Computed values

Crystal  Space group  Case  Theory  Result
ordered W0.25Mo0.75Se2  No. 187  +3% shear strain between [0001] and [11-20]  GFN1-xTB (tight binding)  E_strain 0.414 meV atom⁻¹; shear stress component 0.210 GPa
scandium orthoaluminate (ScAlO3)  No. 8  -  SevenNet-l3i5 (machine-learned potential)  softest optical mode frequency at q = 0 (negative if unstable) 108.9 cm^-1